According to PBEsol, a (100)-oriented surface of CoCuBaF₆ in C2 (8.4 Å film) has an E_vac − E_CBM of 5.60 eV. According to PBEsol, a (100)-oriented surface of Sn₃Ag₈ in C2/m (4.5 Å film) has a calculated Eg of 0.00 eV.